Formula & Symmetry & System & Theory & Remark & Result \\
\hline
C & Fd-3m & in hydrostatic tension & DFT (r2SCAN) & not checked against measurements & theoretical isotropic tensile strength σ$_{th}$ (first peak in true stress) 84.1 GPa; nominal mean linear strain at the stress peak 18 %; ideal-strength-to-triaxial-modulus ratio σ$_{id}$/(3B) 0.062 \\
Al2O3 & R-3c & corundum-type structure, in hydrostatic tension & HSE06 on r²SCAN geometries & not checked against measurements; in r2SCAN an instability sets in before the peak & ideal hydrostatic tensile strength (estimated at the r2SCAN peak strain) 42.6 GPa \\
Mo & Im-3m & in hydrostatic tension & RPBE & not checked against measurements; in r2SCAN an instability sets in before the peak & theoretical isotropic tensile strength σ$_{th}$ (first peak in true stress) 40.6 GPa; nominal mean linear strain at the stress peak 16 % \\
LiNbO3 & R3c & LiNbO3-type structure, in hydrostatic tension & RPBE & not checked against measurements; in r2SCAN an instability sets in before the peak & theoretical isotropic tensile strength σ$_{th}$ (first peak in true stress) 5.62 GPa; nominal mean linear strain at the stress peak 4.7 % \\
Al & #225 & under isotropic tensile stress & DFT (r2SCAN) & not checked against measurements & theoretical isotropic tensile strength σ$_{th}$ (first peak in true stress) 13.6 GPa; nominal mean linear strain at the stress peak 12 %; ideal-strength-to-triaxial-modulus ratio σ$_{id}$/(3B) 0.049 \\
GaN & #186 & wurtzite phase, under negative hydrostatic pressure & HSE06 on r²SCAN geometries & not checked against measurements & ideal hydrostatic tensile strength (estimated at the r2SCAN peak strain) 32.0 GPa \\
AlN & P63mc & wurtzite structure, in hydrostatic tension & DFT-PBEsol & not checked against measurements; the crystal gives way abruptly & theoretical isotropic tensile strength σ$_{th}$ (first peak in true stress) 35.5 GPa; nominal mean linear strain at the stress peak 14 % \\